SrMgZn2H7F (space group Amm2) / HSE / ΔEf -0.43 eV/atom
beryllium gold bromide (BeAu2Br4) (space group I-42m) / GGA-PBEsol (remark: doubtful) / mean high-frequency relative permittivity 5.441 / n∞ (orientational average) 2.333
CsH2I4Na (space group I422) / MS0 / volume 38.3 Å3/atom
Cs2La2SSe3 (space group P3m1), +0.75% biaxial strain parallel to (0001) / rMS-RPBEl / volume 37.1 Å3/atom